- RbInS₂ (I4/mcm, no. 140): r2SCAN+rVV10 In–S nearest-neighbor distance 2.50 Å, distance between nearest rubidium atoms 3.38 Å
- TiNb₄Te₈ (P6₃/mmc, no. 194): r2SCAN+rVV10 Ti–Te nearest-neighbor distance 2.76 Å, Nb–Te nearest-neighbor distance 2.77 Å
- NaAc₂USe₆ (R3, no. 146): r2SCAN+rVV10 U–Se nearest-neighbor distance 2.74 Å, Na–Se nearest-neighbor distance 2.85 Å, Ac–Se nearest-neighbor distance 3.07 Å
- CsCrP₂TeS₆ (C2, no. 5): r2SCAN+rVV10 P–S nearest-neighbor distance 2.02 Å, Cr–S nearest-neighbor distance 2.42 Å, P–Te nearest-neighbor distance 2.50 Å, Cs–S nearest-neighbor distance 3.63 Å
- YPt₂Au (I4/mmm, no. 139): r2SCAN Pt–Au nearest-neighbor distance 2.94 Å, Y–Pt nearest-neighbor distance 2.94 Å
- PdPtTe₃ (R-3m, no. 166): r2SCAN+rVV10 Pd–Te nearest-neighbor distance 2.62 Å, Pt–Te nearest-neighbor distance 2.69 Å
- Sc₂MgHf₂ (R-3m, no. 166): r2SCAN distance between nearest hafnium atoms 3.12 Å, Sc–Hf nearest-neighbor distance 3.19 Å, distance between nearest magnesium atoms 3.21 Å
- Cs₂PuBr₅Cl (Cm, no. 8): r2SCAN+U Pu–Cl nearest-neighbor distance 2.59 Å, Pu–Br nearest-neighbor distance 2.76 Å, Cs–Cl nearest-neighbor distance 3.80 Å
- ScFeSi (Pnma, no. 62): r2SCAN Fe–Si nearest-neighbor distance 2.40 Å, Sc–Si nearest-neighbor distance 2.71 Å
- Ba₂Pt₅Ag₅ (Pmmm, no. 47): r2SCAN Pt–Ag nearest-neighbor distance 2.76 Å, distance between nearest silver atoms 2.81 Å, Ba–Ag nearest-neighbor distance 3.19 Å
- Sr₂CaLaSe₄ (P2/m, no. 10): r2SCAN+rVV10 Ca–Se nearest-neighbor distance 3.00 Å, La–Se nearest-neighbor distance 3.03 Å, Sr–Se nearest-neighbor distance 3.07 Å
- CaY₂Cu₃ (P4/mmm, no. 123): r2SCAN Y–Cu nearest-neighbor distance 2.92 Å, Ca–Cu nearest-neighbor distance 3.14 Å
- Li₂V₃O₆ (P1, no. 1): r2SCAN+U V–O nearest-neighbor distance 1.89 Å, Li–O nearest-neighbor distance 1.99 Å
- La₃RuSn (P-1, no. 2): r2SCAN La–Ru nearest-neighbor distance 2.53 Å, Ru–Sn nearest-neighbor distance 2.89 Å
- HgPd₂PtO₆ (Cmmm, no. 65): r2SCAN Pt–O nearest-neighbor distance 1.97 Å, Pd–O nearest-neighbor distance 2.00 Å, Hg–O nearest-neighbor distance 2.35 Å
- LaMnPdSi2 (I-4m2): r2SCAN distance between nearest silicon atoms 2.44 Å, Mn–Si nearest-neighbor distance 2.52 Å, Pd–Si nearest-neighbor distance 2.52 Å, La–Si nearest-neighbor distance 3.23 Å